When Bi3Pt2Sr3 (Cmcm) is calculated with r2SCAN+rVV10, the nearest-neighbour Pt–Bi distance is 2.76 Å, the nearest-neighbour Sr–Pt distance is 3.28 Å and the nearest-neighbour Sr–Bi distance is 3.34 Å.